Computed values

[r²SCAN+rVV10] Cd2Zn2TeSe3 (space group C2): ρ = 5.61 g cm⁻³, decomposition energy (negative if stable) = 25 meV atom⁻¹, E_coh per atom = 2.77 eV/atom
[r²SCAN, harmonic] BaIn2Te4 (space group Cccm): lowest Γ-point optical phonon frequency (r2SCAN, negative if imaginary) = 30 1/cm, r2SCAN frequency of the highest-lying Γ phonon before the LO-TO correction = 193 1/cm, r2SCAN minimum phonon frequency ω_min over cell-doubling modes (< 0 if imaginary) = 18 1/cm, r²SCAN minimum phonon frequency (negative if imaginary, otherwise set to 0) = 0 1/cm, maximum phonon frequency (r2SCAN) = 193 1/cm, average phonon frequency (r2SCAN) = 95 1/cm
[RPBE] Ni7InAs2 (space group I4/mmm), (100) surface: RPBE E_ad(CO) = -1.60 eV
[HSE06+D3] Mg4STe3 (space group I-42m): atomic volume = 29.1 A^3/atom